| Compound | Space group | Method | Result |
|---|---|---|---|
| Mg₃HgTe₂Se₂ | Cmm2 | WC | harmonic average of the effective mass of holes over crystal directions 0.299 m0; VRH shear modulus G 11.73 GPa; isotropic Young's modulus in the Voigt–Reuss–Hill (VRH) scheme 32.25 GPa; ω_max(Γ) of the simulation cell 291.4 1/cm; E_mix (ref. Mg₃HgTe₄ and Mg₃HgSe₄, both P4̄3m) 14.80 meV atom⁻¹; Poisson's ratio from the Hill-averaged bulk and shear moduli 0.374 |
| Cs2Mg2Zn6AsP5 | Fmm2 | r2SCAN-L | harmonic average of the effective mass of holes over crystal directions 0.461 m0 |